1. TiIr2 (space group Cmmm): HSE06 density of states within about 0.2 eV of the Fermi level 0.432 states/eV per atom, shear modulus (Hill average) 152.2 GPa, Young's modulus (Hill average) 390.9 GPa, Poisson's ratio (Hill average) 0.284, longitudinal speed of sound in a polycrystal 5.498 km/s, transverse speed of sound in a polycrystal 3.021 km/s
2. Co$_2$Cr$_4$CAs (space group P-3m1), on the lattice of Cr4Zn2CAs: HISS density of states within about 0.2 eV of the Fermi level 0.157 states/eV per atom, spin polarisation near the Fermi level 50.25 %, largest spin moment on one atom 4.090 μB
3. Cr5Fe3 (space group Cmmm): MACE-MPA-0 (machine-learned potential) formation energy 0.10 eV per atom
4. AgSbS$_2$ (space group Pnma), +0.5% biaxial strain in the (010) plane: r²SCAN mean electron effective mass 0.36 electron masses
5. VAu4 (space group C2/m), -0.8% biaxial strain in the (001) plane: PBEsol longest distance from V to its first shell of neighbours 2.884 Å, strain normal to the (001) plane 1.043 %
6. Fe$_5$Si$_7$ (space group I4mm), -3% biaxial strain in the (001) plane: PBEsol+DMFT largest lasting moment of a d shell in the paramagnet 0.391 μB, largest instantaneous moment of a d shell 1.665 μB, mass enhancement of the quasiparticles 1.463
7. TlBr2I (space group P63/mmc): MVS computed smallest direct gap 2.380 eV
8. ordered Cu$_2$Zn$_{0.5}$Cd$_{0.5}$GeSSe$_3$ (space group Cm), at 4.5 GPa: HSE06 longest distance from Zn to its first shell of neighbours 2.473 Å, change in volume -5.886 %
9. MgCaSb (space group I4/mmm): optB88-vdW density of states within about 0.2 eV of the Fermi level 0.226 states/eV per atom
10. ordered Hf$_{0.75}$Zr$_{0.25}$O$_2$ (space group Amm2), +3% biaxial strain in the (001) plane: r²SCAN longest distance from Zr to its first shell of neighbours 2.101 Å, strain normal to the (001) plane -1.087 %
11. MgC2 (space group C2/m): HSE06 density 2.218 g/cm³, mean distance to the nearest neighbour 1.566 Å, lattice constant a 6.579 Å, lattice constant b 3.431 Å, lattice constant c 6.654 Å, β of the conventional cell 105.6 ° [measured: MgC2 (P42/mnm): density 2.073 g/cm³ (X-ray)]
12. Ni$_3$MnSe$_2$S$_2$ (space group Cmm2): LDA computed band gap 0.00 eV